r2SCAN meta-GGA predicts that Ba$_2$Pd$_6$GaSi (C2/m, No. 12) has a 5d-projected local density of states at the Fermi level per eV per barium atom of 0.23, a 4d-projected local density of states at the Fermi level per eV per palladium atom of 0.19, a 4s-projected local density of states at the Fermi level per eV per gallium atom of 0.030, a 4p-projected local density of states at the Fermi level per eV per gallium atom of 0.45 and a 3p-projected local density of states at the Fermi level per eV per silicon atom of 0.72.

r2SCAN meta-GGA predicts that LuPdAl (P-62m, No. 189) has a 5d-projected local density of states at the Fermi level per eV per lutetium atom of 0.73, a 4f-projected local density of states at the Fermi level per eV per lutetium atom of 0.003, a 4d-projected local density of states at the Fermi level per eV per palladium atom of 0.18 and a 3p-projected local density of states at the Fermi level per eV per aluminum atom of 0.57.